compound  system  method  remark  surface formation energy [J/m2]
(100)-oriented orthorhombic platinum silicide surface  13.9 Å thick layer  optB88-vdW  doubtful: it includes the strain energy of another functional's geometry  1.65